the gas-phase reaction of (acac)Ir(cod) with SiH₂Cl₂ to form Ir(SiHCl₂)(cod) and enolic acetylacetone (Hacac: acetylacetone (enol), acac: acetylacetonate, cod: 1,5-cyclooctadiene) was studied in ωB97X-D3(BJ), where its relative entropy ΔS of the singlet TS in step 2 of 2 at 298 K and 1 bar (separated reactants as zero) equals -170.4 J/(mol K) and its ΔZPE‡ relative to separated reactants (singlet path, step 2 of 2) equals -1.7 kJ/mol.
the gas-phase reaction Ru(C2H5)Cp(CO)2 + Si(NH2)(OSiH3)3 → Ru(NHSi(OSiH3)3)Cp(CO)2 + C2H6 (second reactant: a molecular model of an amino group on oxide; surface modeled: silicon oxynitride) was studied in ωB97X-D3(BJ), where its relative entropy ΔS of the singlet TS in step 3 of 3 at 298 K and 1 bar (separated reactants as zero) equals -196.8 J/(mol K) and its ΔZPE‡ relative to separated reactants (singlet path, step 3 of 3) equals 2.2 kJ/mol.